With r²SCAN, we obtain for interstitial H in the near-interface region of a pseudomorphic Al0.5Ga0.5N/GaN(0001) heterostructure (Al0.5Ga0.5N/GaN(000-1) (N face) interface 2, 5.1 Å into the GaN, 1 N bonded at q = +1, 3 Ga bonded at q = -1) (remark: one site in one model; one charge is only metastable; its depth differs with its charge; the same calculation in HSE06 missed its lab check) an energy of the +1/0 transition level relative to the valence-band edge of GaN of 3.12 eV.

Calculations on a V_N–2F complex near the SiO2/GaN(1-100) interface (0.5 Å from interface 1 on the GaN side) with r²SCAN (remark: one site in one model; a metastable level in HSE06; its depth differs with its charge; the same calculation in HSE06 missed its lab check) yield an energy of the 0/-1 transition level relative to the valence-band edge of GaN of 1.92 eV.

With HISS, we obtain for a Ga dangling bond (backed by three N) with added SH near the interface of Al2SiO5 on GaN(0001) (0.8 Å into the GaN from interface 1, the Ga face, (0001), of GaN against Al2SiO5) (remark: one site in one model; a metastable level in HSE06; a lower structure may be missing; the passivant also bonds to other atoms; a nearby site is lower; a lower state of another sort isn't counted; its depth differs with its charge; the same calculation in HSE06 missed its lab check) an energy of the +1/0 transition level relative to the valence-band edge of GaN of 1.44 eV.

With r²SCAN, we obtain for an O vacancy with added H near the Al2O3/GaN(0001) interface (4.8 Å from the Ga-face GaN (0001) interface (interface 1) into the amorphous Al2O3) (remark: one site in one model; one charge is only metastable; the glass itself may hold the carrier; the same calculation in HSE06 missed its lab check) an energy of the +1/0 transition level relative to the valence-band edge of GaN of 3.31 eV.

With r²SCAN, we obtain for a nitrogen dangling bond with three Ga neighbours plus an added F atom, near the interface of a HfO2 on GaN(0001) stack (d = 1.2 Å into GaN, interface 2: N-polar GaN(000-1)/HfO2) (remark: one site in one model; a lower structure may be missing; the passivant doesn't stay bonded at the defect; the defect moves or rebonds away from this site; its depth differs with its charge; the same calculation in HSE06 missed its lab check) an energy of the -1/-2 transition level relative to the valence-band edge of GaN of 0.74 eV.

With HSE06, we obtain for a Ga vacancy with added 2 H near the interface of pseudomorphic Al0.25Ga0.75N on GaN(0001) (4.2 Å into the Al0.25Ga0.75N from interface 1, the Ga face, (0001), of GaN against Al0.25Ga0.75N) (remark: one site in one model; a broken-symmetry spin state; this method missed its lab check) an energy of the +1/0 transition level relative to the valence-band edge of GaN of 0.61 eV.

With HSE06, we obtain for an N vacancy near the Si3N4/polar-GaN interfaces (0.8 Å into the GaN from interface 2 (N-face (000-1) GaN against Si3N4), site bonded to 3 Ga + 1 Si) (remark: one site in one model; a metastable level; this method missed its lab check) an energy of the +1/0 transition level relative to the valence-band edge of GaN of 2.70 eV, a trap depth below the GaN conduction band edge, +1/0 transition of 0.51 eV, a +1/0 trap level above the valence band edge of amorphous Si3N4 of 2.42 eV and a depth of the (+1/0) defect level below the conduction band edge of amorphous Si3N4 of 2.03 eV.